DFT results

Q: What does HSE06 give for α-V2O5 (001) (#59) (O termination above V, from the bulk band edges)?
A: The CBM depth below vacuum is 6.38 eV.
When V2O5 (Pmmn) is measured, the electron affinity is 6.46 eV.

Q: What does HSE06 give for the (101) surface of SrCrF4 (I4/mcm) (ending in F over Sr, from the bulk band edges)?
A: The CBM depth below vacuum is 0.29 eV.

Q: What does r²SCAN give for triclinic La5Gd3O12 (01-1) (#1) (LaO termination above O, from the bulk band edges)?
A: The CBM depth below vacuum is 0.47 eV.

Task: estimate the r²SCAN result for monoclinic K3NpO4(OH)2·2H2O (010) (#14) (H termination above KO, from the bulk band edges).
Answer: CBM depth below vacuum 3.30 eV

Q: What does HSE06 give for tetragonal Nb2RuPdSn2 (101) (#122) (a half-occupied layer of NbSn termination above Pd, from the bulk band edges)?
A: The CBM depth below vacuum is 3.88 eV.

Q: What does HSE06 give for monoclinic Be2Sn2As3P (11-1) (#5) (P termination above BeSn, from the bulk band edges)?
A: The CBM depth below vacuum is 4.04 eV.

Task: estimate the r²SCAN result for triclinic Ca4HfN4 (01-1) (#2) (Ca termination above N, from the bulk band edges).
Answer: CBM depth below vacuum 0.83 eV

Task: estimate the r²SCAN result for monoclinic Ba3BiRuIrO9 (010) (#9) (a half-occupied layer of Ba2Bi2O2 termination above 4 O, from the bulk band edges).
Answer: CBM depth below vacuum 2.71 eV

Q: What does r2SCAN+rVV10 give for monoclinic Cu2Ga2Te3S (20-1) (#5) (Te termination above Ga, from the bulk band edges)?
A: The CBM depth below vacuum is 4.01 eV.

Q: What does HSE06 give for the (100) surface of stibnite Sb2S3 (Pnma) (ending in S over Sb, from the bulk band edges)?
A: The CBM depth below vacuum is 3.96 eV.

Task: estimate the HSE06 result for monoclinic AgGeNbO5 (110) (#15) (O termination above AgGeO, from the bulk band edges).
Answer: CBM depth below vacuum 4.05 eV

Q: What does r²SCAN give for monoclinic Cd2Ge2AsP3 (001) (#5) (a half-occupied layer of As termination above Cd, from the bulk band edges)?
A: The CBM depth below vacuum is 3.76 eV.